Relaxed structures from a DFT study of Bi on Rh's site at the 1/2⟨110⟩ edge dislocation in Rh (Fm-3m)

They can include metastable forms and reference structures, such as a clean host or a free molecule. Learned potentials proposed many of the starting structures, and made any amorphous part.

The defect in the perfect supercell (BiRh287), relaxed in PBEsol with the first 48 atoms held:
288
Lattice="21.3903 0 0 10.6951 19.6482 0 0 0 9.2623" pbc="T T T"
Rh 5.348 6.549 0
Rh 8.021 6.549 0
Rh 10.695 6.549 0
Rh 13.369 6.549 0
Rh 9.358 2.183 0.772
Rh 17.38 8.733 0.772
Rh 20.053 8.733 0.772
Rh 22.727 8.733 0.772
Rh 20.053 15.282 0.772
Rh 8.021 4.366 1.544
Rh 10.695 4.366 1.544
Rh 18.717 10.916 1.544
Rh 21.39 10.916 1.544
Rh 9.358 0 2.316
Rh 6.685 6.549 2.316
Rh 9.358 6.549 2.316
Rh 12.032 6.549 2.316
Rh 20.053 13.099 2.316
Rh 16.043 8.733 3.087
Rh 18.717 8.733 3.087
Rh 21.39 8.733 3.087
Rh 24.064 8.733 3.087
Rh 9.358 4.366 3.859
Rh 20.053 10.916 3.859
Rh 5.348 6.549 4.631
Rh 8.021 6.549 4.631
Rh 10.695 6.549 4.631
Rh 13.369 6.549 4.631
Rh 9.358 2.183 5.403
Rh 17.38 8.733 5.403
Rh 20.053 8.733 5.403
Rh 22.727 8.733 5.403
Rh 20.053 15.282 5.403
Rh 8.021 4.366 6.175
Rh 10.695 4.366 6.175
Rh 18.717 10.916 6.175
Rh 21.39 10.916 6.175
Rh 9.358 0 6.947
Rh 6.685 6.549 6.947
Rh 9.358 6.549 6.947
Rh 12.032 6.549 6.947
Rh 20.053 13.099 6.947
Rh 16.043 8.733 7.719
Rh 18.717 8.733 7.719
Rh 21.39 8.733 7.719
Rh 24.064 8.733 7.719
Rh 9.358 4.366 8.49
Rh 20.053 10.916 8.49
Rh 2.69 0.007 0.003
Rh 5.356 0.004 0.002
Rh 8.024 0 0.001
Rh 10.692 0 0
Rh 13.359 0.005 0.002
Rh 16.024 0.009 0.003
Rh 0.039 0.064 0.018
Rh 18.677 0.062 0.018
Rh 16.041 6.553 0
Rh 21.391 6.554 -0.001
Rh 24.066 6.553 0
Rh 8.018 13.081 0.003
Rh 10.698 13.081 0.004
Rh 13.373 13.094 0
Rh 16.046 13.097 0
Rh 18.718 13.098 -0.001
Rh 21.389 13.098 0
Rh 24.061 13.097 0
Rh 26.734 13.095 0.001
Rh 1.353 2.21 0.778
Rh 4.019 2.188 0.773
Rh 6.687 2.185 0.773
Rh 12.029 2.185 0.773
Rh 14.697 2.189 0.773
Rh 17.364 2.209 0.777
Rh 20.053 2.202 0.771
Rh 6.684 8.73 0.774
Rh 9.358 8.728 0.773
Rh 12.033 8.73 0.774
Rh 14.707 8.731 0.772
Rh 25.401 8.732 0.773
Rh 9.357 15.219 0.815
Rh 12.037 15.278 0.773
Rh 14.713 15.281 0.771
Rh 17.384 15.281 0.771
Rh 22.722 15.28 0.772
Rh 25.394 15.281 0.77
Rh 28.071 15.279 0.772
Rh 2.676 4.37 1.543
Rh 5.35 4.369 1.545
Rh 13.366 4.369 1.544
Rh 16.04 4.37 1.543
Rh 18.716 4.378 1.542
Rh 21.391 4.378 1.543
Rh 8.019 10.906 1.547
Rh 10.698 10.906 1.547
Rh 13.371 10.913 1.544
Rh 16.044 10.914 1.544
Rh 24.063 10.914 1.544
Rh 26.736 10.914 1.544
Rh 16.054 17.465 1.547
Rh 18.72 17.465 1.544
Rh 21.386 17.465 1.543
Rh 24.052 17.465 1.547
Rh 10.733 17.465 1.601
Rh 13.385 17.467 1.551
Rh 26.72 17.468 1.551
Rh 29.371 17.465 1.601
Rh 1.351 0.01 2.318
Rh 4.02 0.004 2.317
Rh 6.689 0.001 2.317
Rh 12.027 0.002 2.316
Rh 14.696 0.004 2.316
Rh 17.364 0.012 2.318
Rh 20.053 0.005 2.31
Rh 4.012 6.551 2.316
Rh 14.706 6.55 2.316
Rh 17.378 6.553 2.315
Rh 20.054 6.553 2.315
Rh 22.729 6.553 2.315
Rh 9.358 13.073 2.333
Rh 12.034 13.094 2.318
Rh 14.709 13.096 2.315
Rh 17.381 13.098 2.315
Rh 22.726 13.098 2.315
Rh 25.398 13.096 2.315
Rh 28.073 13.095 2.318
Rh 2.681 2.188 3.091
Rh 5.351 2.185 3.089
Rh 8.022 2.184 3.088
Rh 10.694 2.184 3.088
Rh 13.365 2.186 3.089
Rh 16.035 2.189 3.091
Rh 18.713 2.191 3.081
Rh 21.394 2.191 3.081
Rh 5.348 8.732 3.089
Rh 8.021 8.729 3.09
Rh 10.695 8.729 3.09
Rh 13.369 8.732 3.088
Rh 10.701 15.274 3.1
Rh 13.378 15.277 3.086
Rh 16.048 15.28 3.087
Rh 18.718 15.281 3.087
Rh 21.389 15.281 3.087
Rh 24.059 15.28 3.086
Rh 26.729 15.278 3.085
Rh 29.408 15.274 3.1
Rh 4.013 4.369 3.86
Rh 6.686 4.367 3.86
Rh 12.03 4.367 3.86
Rh 14.703 4.369 3.86
Rh 17.377 4.371 3.858
Rh 20.053 4.37 3.858
Rh 22.73 4.371 3.859
Rh 6.681 10.911 3.86
Rh 9.358 10.912 3.861
Rh 12.034 10.911 3.861
Rh 14.709 10.913 3.859
Rh 17.381 10.915 3.859
Rh 22.726 10.915 3.859
Rh 25.398 10.913 3.859
Rh 12.065 17.465 3.861
Rh 14.723 17.465 3.86
Rh 17.384 17.465 3.859
Rh 20.053 17.465 3.859
Rh 22.722 17.465 3.86
Rh 25.384 17.465 3.859
Rh 28.041 17.466 3.858
Rh 30.748 17.465 3.859
Rh 0.004 0.008 4.619
Rh 2.682 0.004 4.633
Rh 5.352 0.002 4.633
Rh 8.022 0.001 4.632
Rh 10.693 0.001 4.632
Rh 13.363 0.002 4.632
Rh 16.033 0.005 4.633
Rh 18.711 0.008 4.618
Rh 16.043 6.55 4.63
Rh 24.064 6.55 4.63
Rh 18.716 6.553 4.629
Rh 21.391 6.554 4.629
Rh 8.017 13.091 4.638
Rh 10.699 13.091 4.638
Rh 13.376 13.093 4.628
Rh 16.047 13.096 4.63
Rh 18.717 13.098 4.631
Rh 21.389 13.098 4.631
Rh 24.06 13.097 4.63
Rh 26.73 13.094 4.628
Rh 1.339 2.187 5.401
Rh 4.013 2.186 5.404
Rh 6.686 2.184 5.404
Rh 12.03 2.184 5.404
Rh 14.702 2.186 5.404
Rh 17.377 2.188 5.401
Rh 20.053 2.209 5.386
Rh 6.682 8.729 5.404
Rh 9.358 8.729 5.404
Rh 12.033 8.728 5.404
Rh 14.706 8.732 5.403
Rh 25.4 8.731 5.403
Rh 9.358 15.277 5.408
Rh 12.047 15.27 5.401
Rh 14.715 15.278 5.402
Rh 17.384 15.28 5.403
Rh 22.723 15.281 5.402
Rh 25.391 15.278 5.402
Rh 28.06 15.272 5.401
Rh 10.735 17.465 6.117
Rh 29.373 17.465 6.118
Rh 2.675 4.368 6.174
Rh 5.348 4.368 6.175
Rh 13.367 4.368 6.175
Rh 16.04 4.369 6.174
Rh 18.714 4.376 6.172
Rh 21.392 4.376 6.172
Rh 8.02 10.904 6.176
Rh 10.696 10.904 6.176
Rh 13.372 10.912 6.176
Rh 16.045 10.912 6.175
Rh 24.061 10.913 6.174
Rh 26.735 10.912 6.176
Rh 13.387 17.462 6.168
Rh 16.054 17.465 6.172
Rh 18.721 17.465 6.175
Rh 21.387 17.465 6.175
Rh 24.052 17.465 6.172
Rh 26.721 17.464 6.168
Rh 1.34 0.003 6.947
Rh 4.017 0.001 6.949
Rh 6.689 0.002 6.947
Rh 12.027 0.001 6.947
Rh 14.698 0.001 6.948
Rh 17.375 0.004 6.946
Rh 20.054 0.062 6.904
Rh 4.011 6.55 6.946
Rh 14.705 6.551 6.946
Rh 17.379 6.552 6.945
Rh 20.053 6.553 6.945
Rh 22.728 6.552 6.945
Rh 9.358 13.08 6.948
Rh 12.048 13.073 6.942
Rh 14.714 13.093 6.946
Rh 17.382 13.097 6.946
Rh 22.725 13.097 6.946
Rh 25.392 13.094 6.945
Rh 28.058 13.072 6.941
Rh 2.678 2.187 7.718
Rh 5.35 2.185 7.719
Rh 8.023 2.184 7.719
Rh 10.693 2.184 7.719
Rh 13.366 2.185 7.719
Rh 16.039 2.188 7.718
Rh 18.713 2.201 7.715
Rh 21.394 2.201 7.715
Rh 5.346 8.729 7.719
Rh 8.021 8.728 7.72
Rh 10.696 8.728 7.72
Rh 13.37 8.729 7.719
Rh 10.734 15.219 7.701
Rh 29.372 15.218 7.701
Rh 13.387 15.273 7.716
Rh 16.052 15.277 7.717
Rh 18.72 15.282 7.719
Rh 21.387 15.282 7.718
Rh 24.055 15.278 7.717
Rh 26.721 15.274 7.716
Rh 4.013 4.369 8.49
Rh 6.686 4.367 8.491
Rh 12.03 4.367 8.491
Rh 14.703 4.369 8.489
Rh 17.377 4.376 8.488
Rh 20.053 4.375 8.488
Rh 22.73 4.376 8.488
Rh 6.681 10.906 8.493
Rh 9.358 10.907 8.493
Rh 12.035 10.906 8.493
Rh 14.709 10.913 8.492
Rh 17.381 10.915 8.49
Rh 22.726 10.915 8.491
Rh 25.398 10.914 8.491
Rh 12.112 17.464 8.489
Rh 14.738 17.465 8.491
Rh 17.381 17.465 8.491
Rh 20.053 17.465 8.491
Rh 22.725 17.465 8.491
Rh 25.368 17.465 8.49
Rh 27.994 17.466 8.492
Bi 30.748 17.465 8.491
Rh 18.716 6.554 9.261
